DFT (PBEsol) predicts that ZnNiO2 in R3m (AFM ↑↓↑↓) has an average nearest-neighbour interatomic distance of 1.939 angstrom.

DFT (PBEsol) predicts that LaPbO2Br in I4mm has a K0 of 35 GPa.

DD-RSH-CAM predicts that Ba2AgCuTe2F2 in P-4m2 has a calculated direct band gap of 2.890 eV.

BEEF-vdW predicts that Ta2GeSeTe in P3m1 has an E_f of -0.26 eV per atom.

GFN1-xTB (tight binding) predicts that B3P2As in Pmm2 (remark: doubtful) has an effective mass of electrons of 0.41 mₑ.

HSE06 hybrid DFT gives RbReO3Cl in P21/m a total magnetic moment per atom of 0.17 μB per atom.

r²SCAN+rVV10 gives HfSnPt2S8 in P2/m (biaxial ε∥ = -1%, (001) plane) an elastic strain energy of 2.534 meV per atom and a ⟨σ∥⟩ (tension positive) of -1.974 GPa.

PBEsol+DMFT gives V2GaC in P63/mmc a largest persistent d-electron local moment in the paramagnet of 0.146 Bohr magnetons, an instantaneous d-shell moment (maximum over sites) of 1.794 Bohr magnetons and an effective mass enhancement of 1.214.

r2SCAN meta-GGA predicts that V4Pd in Fmmm (under 8 GPa pressure) has a maximum first-shell bond length around vanadium of 3.056 angstrom and a ΔV/V0 of -3.651 %.

MS2 gives GaAlPAs in Pmm2 (biaxial ε∥ = -2%, (001) plane) a volume per atom of 21.3 Å3/atom.

r2SCAN meta-GGA predicts that Sc4RhCu2Al in R-3m has a density of 5.149 g/cc, an average nearest-neighbour interatomic distance of 2.762 angstrom, an a-axis lattice constant of 4.629 angstrom, a c lattice constant of 22.77 angstrom and an average distance from the Al site to its 14 nearest neighbors of 3.017 angstrom.

AM05 predicts that NbV4Co in F-43m has a density of states within about 0.2 eV of the Fermi energy of 1.258 states/eV per atom, a spin polarisation in the vicinity of the Fermi level of 4.39 % and a largest local magnetic moment (spin contribution) of 1.354 Bohr magnetons.

HSE06 hybrid DFT predicts that AsSeF in P63mc has a calculated direct band gap of 2.672 eV and a hole effective mass mh* harmonically averaged over directions of 1.359 mₑ.

DFT-LDA predicts that MoSn3S8 in P3m1 has a density of states within about 0.4 eV of the Fermi energy of 0.230 states/eV per atom.

SevenNet-l3i5 (machine-learned potential) gives LiSr2CuO4 in P4/mmm a lowest zone-center optical phonon frequency (negative if imaginary) of 103.5 cm^-1.

MACE-MPA-0 (machine-learned potential) predicts that Ta3Pd2PtIn3 in P-62m has an E_f of -0.11 eV per atom.